* CrZr3S8 (R-3m): r2SCAN+rVV10 modulus of rigidity (G) 13.3 GPa, Young's modulus 35.8 GPa, negative ratio of transverse to axial strain 0.34, crystal density 3.67 g/cm^3, bulk modulus −V(∂P/∂V) 32.1 GPa, universal anisotropy index A^U 20